| Compound | Space group | Functional | Remark | Highest phonon wavenumber at q = 0 (without LO–TO splitting) [cm-1] |
|---|---|---|---|---|
| orthorhombic CSe | Pnma | r2SCAN+D3(BJ) | without LO-TO splitting | 1061 |
| rhombohedral BaYB2O6 | R-3 | r2SCAN meta-GGA | without LO-TO splitting | 1248 |